| compound | functional | remark | atomic adsorption energy with respect to the isolated atom (negative means binding) [eV] |
|---|---|---|---|
| single Pd adatom on the Mo(211) surface | PBEsol | the same calculation in r2SCAN+rVV10 missed its lab check on metal adatoms | -5.177 |